Computed values

| Formula | Symmetry | Method | Result | lab value |
|---|---|---|---|---|
| TaNa7As4 | P-43m | r2SCAN+rVV10 | density ρ 3.51 g cm⁻³; signed distance to the hull of all other phases (positive above) 71 meV per atom; cohesion energy 2.93 eV/atom | - |
| Zn(OH)2 | P-3m1 | r2SCAN+D4 | density ρ 4.15 g cm⁻³ | density = 4 g/cm³ (CdI2 type (C6), high-pressure form, powder, synthesised above 120 kbar at 400 C) |
| Lu7Y2Pd6Cu | C2/m | DFT (r2SCAN) | density ρ 9.73 g cm⁻³; signed distance to the hull of all other phases (positive above) 19 meV per atom; cohesion energy 4.91 eV/atom; total density of states (TDOS) at EF 0.59 per eV per atom | - |
| Ag6In2H | Fm-3m | DFT (r2SCAN) | density ρ 9.69 g cm⁻³; cohesion energy 2.65 eV/atom; total density of states (TDOS) at EF 0.266 per eV per atom | - |
| ScIr3C | Pm-3m | DFT (r2SCAN) | density ρ 15.17 g cm⁻³; signed distance to the hull of all other phases (positive above) 330 meV per atom; cohesion energy 6.87 eV/atom; total density of states (TDOS) at EF 0.36 per eV per atom | - |
| As2TeS2 | P21/c | r2SCAN+rVV10 | density ρ 4.38 g cm⁻³; signed distance to the hull of all other phases (positive above) 10 meV per atom; cohesion energy 3.08 eV/atom | - |
| In3Pt4Pd2Y3 | I4/mmm | DFT (r2SCAN) | density ρ 11.50 g cm⁻³; signed distance to the hull of all other phases (positive above) 63 meV per atom; cohesion energy 5.16 eV/atom; total density of states (TDOS) at EF 0.47 per eV per atom | - |
| Ni2Ca3N3 | I4/mmm | DFT (r2SCAN) | density ρ 3.84 g cm⁻³; signed distance to the hull of all other phases (positive above) 33 meV per atom; cohesion energy 4.53 eV/atom; total density of states (TDOS) at EF 0.28 per eV per atom | - |